DFT results

At the DD-PBE0 on HSE06 geometries level, a substitutional copper impurity at the germanium site in tetragonal germania (charge +1, spin 2, about C2v symmetry, nucleus: Cu with 6 O at 1.90 to 1.98 Å, part of the defect and with the most spin) (remark: transition-metal guests' couplings missed their lab check; the orbital term is left out, and may be large) shows an anisotropic part (A∥ − A_iso)/2 of the ⁶³Cu hyperfine interaction of -8.30 MHz.